Crystal & Symmetry & Method & Lowest q = 0 optical phonon frequency ν_opt (minus sign if imaginary) [cm⁻¹] \\
\hline
MgSc2HfO6 & R-3 & SevenNet-l3i5 (machine-learned potential) & 125.2 \\
TiSiO4 & Pmmm & rigid-ion Morse (force field) & -122.8 \\